formula & symmetry & system & functional & remark & result \\
\hline
ordered MgMnSe0.5Te1.5 & #115 & - & r2SCAN & not the ground state & minimum optical phonon frequency ω_min at the Γ point (imaginary modes negative) 43.10 cm⁻¹ \\
ordered AlSb0.6As0.4 & #8 & (001) biaxial strain, ε = +1.5% & PBEsol & - & minimum optical phonon frequency ω_min at the Γ point (imaginary modes negative) 58.31 cm⁻¹ \\
TaW2Ti & #12 & - & SevenNet-l3i5 (machine-learned potential) & - & minimum optical phonon frequency ω_min at the Γ point (imaginary modes negative) 84.05 cm⁻¹ \\
Ga3AsSb2 & P63mc & - & PBEsol & - & minimum optical phonon frequency ω_min at the Γ point (imaginary modes negative) 29.73 cm⁻¹; mean κ_lat (T = 300 K) 15.51 W/(m·K); lattice thermal conductivity perpendicular to the c axis at room temperature 17.36 W/(m·K); lattice thermal conductivity in the c direction at room temperature 11.82 W/(m·K); mean κ_lat of the monoisotopic crystal at room temperature 15.80 W/(m·K) \\
carbon dioxide & #166 & - & rVV10 & - & minimum optical phonon frequency ω_min at the Γ point (imaginary modes negative) 154.1 cm⁻¹ \\
hexagonal gadolinium sesquioxide & - & shear strain of +1.12% between the [1-100] and [0001] directions & PBEsol & - & minimum optical phonon frequency ω_min at the Γ point (imaginary modes negative) 103.0 cm⁻¹ \\
AsTe2 & #12 & shear strain of +1.5% between the [001] and [010] directions & PBEsol+D3(BJ) & - & minimum optical phonon frequency ω_min at the Γ point (imaginary modes negative) 39.17 cm⁻¹ \\
Hf2PtAl3 & #65 & - & PBEsol & - & minimum optical phonon frequency ω_min at the Γ point (imaginary modes negative) 87.26 cm⁻¹ \\